DFT results

At the r2SCAN+rVV10 level, adsorbed CH₃ on clean anatase-TiO₂(101) (molecularly adsorbed at 0.86 per nm²) (remark: a self-trapped state could be lower; the gap nearly closes, so it's sensitive to the cell and method) shows a shortest C-O bond length between adsorbate and surface of 1.42 Å and a largest Δr(C–H) upon adsorption of 0.015 Å.
At the vdW-DF2 level, benzene adsorbed on bare RuO2(110) (coverage 0.85 per nm², intact) shows a shortest C-O bond length between adsorbate and surface of 1.47 Å.